With r2SCAN+rVV10, we obtain for tetragonal strontium calcium fluoride (SrCa2F6) (I4/mmm, tetragonal) a cell volume per atom of 14.1 A^3/atom. Calculations on rhombohedral zirconium gallium carbide (ZrGa8C7) (R-3m, rhombohedral) with DFT-r2SCAN yield a cell volume per atom of 12.3 A^3/atom.